{"formula": "Cs3LiTi7O16", "sg": "No. 1", "case": "hydrogen at an interstitial site (H_i)", "xc": "r2SCAN with HSE06 band edges", "no-phonon line energy for hole trapping by the defect in charge state 0 [eV]": 3.75, "reorganisation energy λ for hole capture by a centre of charge 0 [eV]": 0.89, "average vibrational quantum for hole capture by a center of charge 0 [meV]": 85, "Huang–Rhys factor S (lower bound, hole capture, q = 0)": 10.5, "classical energy barrier for hole capture by multiphonon emission at charge 0 [eV]": 2.31, "free-to-bound emission peak (radiative hole capture, initial q = 0) [eV]": 2.86}
{"formula": "monoclinic Cu2GeS3", "sg": "Cc", "case": "(11-1) surface, ending in CuGe over 2 S and CuGe, from the bulk band edges", "xc": "HSE", "CBM depth below vacuum [eV]": 3.97}